Computed values

- non-crystalline HfO₂, reaction Hf-O + HBr → Hf-Br + H-O of one molecule with one Hf-O bond, at one 2.08 Å bond picked for a low product, with the attacked Hf bonded to 6 O, and the leaving O to 3 Hf at angles of 111° and 139° to the bond, before the molecule comes: r2SCAN+rVV10 (remark: a learned potential made the glass) net Bader charge of the hafnium atom under attack 2.63 e, net atomic charge of the leaving O from Bader analysis -1.30 e
- non-crystalline Hf₂Si₂O₅N₂, reaction Hf-N + H2O → Hf-OH + H-N of one molecule with one Hf-N bond, at one 2.01 Å bond picked for a low transition state, with the attacked Hf bonded to 3 O and 2 N, and the leaving N to 4 Hf at angles of 96°, 103° and 151° to the bond, before the molecule comes: r2SCAN+rVV10 (remark: a learned potential made the glass) net Bader charge of the hafnium atom under attack 2.42 e, net atomic charge of the leaving N from Bader analysis -1.72 e
- amorphous HfSiO4, reaction Hf-O + NH3 → Hf-NH2 + H-O of one molecule with one Hf-O bond, at one 1.93 Å bond picked for a low transition state, with the attacked Hf bonded to 6 O, and the leaving O to 2 Hf at an angle of 144° to the bond, with the molecule beside it, before it reacts: r2SCAN+rVV10 (remark: a learned potential made the glass; other bonds change too) net Bader charge of the hafnium atom under attack 2.56 e, net atomic charge of the leaving O from Bader analysis -1.25 e, Bader charge of the molecule-derived N -1.36 e, partial charge (Bader) on the transferred H 0.50 e
- non-crystalline HfAl₂O₅, reaction Hf-O + H2O → Hf-OH + H-O of one molecule with one Hf-O bond, at one 2.23 Å bond picked as typical, with the attacked Hf bonded to 5 O, and the leaving O to 1 Al and 2 Hf at angles of 100° and 140° to the bond, in the product: r2SCAN+rVV10 (remark: a learned potential made the glass; other bonds change too; the molecule falls apart with no barrier) net Bader charge of the hafnium atom under attack 2.60 e, net atomic charge of the leaving O from Bader analysis -1.46 e, Bader charge of the molecule-derived O -1.33 e, partial charge (Bader) on the transferred H 0.66 e